formula & space group & case & theory & remark & result & expt. \\
\hline
In₄ZnBa & Cmcm & - & PET-OMAD-S (machine-learned potential) & - & E_form -0.3 eV atom⁻¹ & - \\
CuSnSb & F-43m & (110) surface, 11.4 Å film & WC & - & computed band gap 0.0 eV & - \\
Hf3Sc3Ru4Ga2 & I4/mmm & - & TM & - & density of states N(E) averaged over approximately E_F ± 0.4 eV 0.306 states/eV per atom & - \\
CoGeO3 & C2/c & (001) surface, 4.9 Å film & r2SCAN & - & electron affinity 4.2 eV & - \\
(100) Zn₄PdPt surface & C2/m & 8.1 Å thick film & r2SCAN & - & specific surface energy 1.0 J m⁻² & - \\
Mg₆SiO₈ & Fm3̄m & Mg-site Sb, 1 out of 12 & PBE0 & doubtful: the run may have ended in a false, metastable or unconverged electronic or spin state & computed largest energy gap near the Fermi level 2.375 eV; computed gap between the highest occupied and lowest unoccupied levels 0.000 eV; cell spin magnetic moment 0.000 Bohr magnetons; largest local spin magnetic moment μ_spin 0.000 Bohr magnetons & - \\
PtNiAgO₄ & Imma & neutral O-site vacancy (next to 1 Ag, 1 Ni and 2 Pt), 28 atoms per supercell & PBEsol+DMFT & - & largest paramagnetic-state d-shell local moment at long times 1.675 Bohr magnetons; max. d-shell μ_inst 1.785 Bohr magnetons & - \\
(001) Mo₂Nb surface & I4/mmm & 19.1 Å thick film & r2SCAN & - & computed band gap 0.0 eV & - \\
CuZrGe₂ & P4/nmm & Ge-site As (4-fold site), 1 out of 16 & SevenNet-l3i5 (machine-learned potential) & - & substitutional energy -0.4 eV & - \\
SnS & P2₁2₁2₁ & - & PBEsol & - & unit-cell parameter a 5.848 Å; length of lattice vector b 5.922 Å; unit-cell parameter c 11.11 Å; mass per unit volume 5.205 g/cc; mean nearest-neighbour distance 2.595 Å; smallest interatomic separation 2.594 Å & SnS (orthorhombic, Pnma): density 5.22 g/cm³ (298 K) \\
(101̄0) Rh₃Y₂Mg surface & P3̄m1 & 4.0 Å thick film & rev-vdW-DF2 & - & electron work function 3.3 eV & - \\
(010) FeSbSe surface & P2₁/c & 12.1 Å thick film & r²SCAN+rVV10 & - & ionisation energy 4.8 eV & - \\
PdRh₈ & I4/mmm & neutral Pd-on-Rh antisite defect (next to 2 Pd and 10 Rh), 27 atoms per supercell & r2SCAN & - & density of states N(E) averaged over approximately E_F ± 0.4 eV 1.468 states/eV per atom & - \\
UV2O6 & P-31m & (11-20) surface, 4.9 Å film & r2SCAN & doubtful & specific surface energy 1.2 J m⁻² & - \\
In₂AgAuNi & P3m1 & neutral Ag-on-In antisite defect (next to 3 Ag, 3 Au, 3 In and 2 Ni), 30 atoms per supercell & r2SCAN & - & avg. 1NN radial relaxation around the defect (+ outward, − inward) -0.019 Å; largest atomic shift in the host crystal 0.149 Å & - \\
TiAl3-type Pd3In & I4/mmm & Ir substituting for In, 1 in 8 & r2SCAN & - & unit-cell parameter a 4.050 Å; unit-cell parameter c 7.706 Å; average bond length at the dopant site (12 nearest neighbors) 2.774 Å; lattice volume change on a per-atom basis -1.117 % & - \\
NbCs₂OCl₅ & I4mm & Cl-site Se (site 1 of 2), 1 out of 20 & HSE06 & - & computed largest energy gap near the Fermi level 1.788 eV; computed gap between the highest occupied and lowest unoccupied levels 1.788 eV; cell spin magnetic moment 1 Bohr magnetons; largest local spin magnetic moment μ_spin 0.664 Bohr magnetons & - \\
La3Au8Al3 & P-1 & neutral Au vacancy (site 4 of 4), 28-atom cell & r2SCAN & - & avg. 1NN radial relaxation around the defect (+ outward, − inward) -0.031 Å; largest atomic shift in the host crystal 0.129 Å & - \\
Al₆CuRu & P2/m & neutral Ru-site vacancy, relative to the pure elements, supercell of 32 atoms & N12 & - & energy of formation 2.1 eV & - \\
SrAg2Al3 & P6/mmm & Au substituting for Ag, 1 in 12 & r2SCAN & - & substitutional energy -0.9 eV & - \\
Pd₂SrS₄ & P2₁/m & - & HSE06 & - & computed largest energy gap near the Fermi level 1.737 eV; computed gap between the highest occupied and lowest unoccupied levels 1.737 eV & - \\
Zr5Sn3C & P63/mcm & Pb substituting for Sn, 1 in 12 & PET-MAD-S 1.6 (machine-learned potential) & - & substitutional energy 0.7 eV & - \\
Ni6SnSe2 & I4mm & (100) surface, 3.6 Å film & r2SCAN & - & computed band gap 0.0 eV & - \\
Ba₄SiGeO₈ & Pm & - & LAK & doubtful: it includes the strain energy of another functional's geometry & mixing energy relative to Ba₂SiO₄ and Ba₂GeO₄ in the P21/m structure 6.075 meV atom⁻¹ & - \\
stannite-type ZnCu₂GeS₄ & - & Ge-site Ag, 1 out of 4 & r2SCAN & - & unit-cell parameter a 5.314 Å; unit-cell parameter c 10.61 Å; average bond length at the dopant site (4 nearest neighbors) 2.425 Å; lattice volume change on a per-atom basis 1.105 % & - \\
BaCuN & P42/mmc & Ag substituting for Cu, 1 in 8 & HSE06 & - & computed largest energy gap near the Fermi level 0.276 eV; computed gap between the highest occupied and lowest unoccupied levels 0.276 eV & - \\
(001) VGe surface & P2₁3 & 9.6 Å thick film & rMS-RPBEl & - & electron work function 4.0 eV & - \\
K₂FrH₃ & P3̄m1 & - & r2SCAN & - & computed band gap 2.8 eV & - \\
(100) triclinic WCuO₄ surface & P1̄ & 4.6 Å thick film & r2SCAN & not the ground state & mean nearest-neighbour distance 1.753 Å; film thickness (nucleus to nucleus) 4.678 Å; smallest interatomic separation 1.718 Å & - \\
(110) Zr₄ScN₅ surface & I4/m & 10.1 Å thick film & LDA & - & electron work function 2.8 eV & - \\
HgCdSSe & Pmn2₁ & - & PBEsol & - & softest optical mode frequency at q = 0 (negative if unstable) 25.17 cm⁻¹ & - \\
Tl₂SrO₂ & R3̄m & Tl-site In, 1 out of 14 & r²SCAN+rVV10 & - & substitutional energy -0.1 eV & - \\